Formula; Symmetry; Functional; Mean distance from Cu to its 4 nearest neighbours [Å]; Mean distance from Ag to its 4 nearest neighbours [Å]
Cu2AgTeS3Cl; Cm; PBE; 2.350; 2.600